Task: estimate the r2SCAN result for an alpha-titanium monoxide(100) slab (16.7 Å slab).
Answer: density of states within about 0.2 eV of the Fermi energy 0.499 states/eV per atom

Task: estimate the PBE result for the (100) surface of HfTiN [Cmmm] (10.4 Å film).
Answer: density of states within about 0.2 eV of the Fermi energy 0.650 states/eV per atom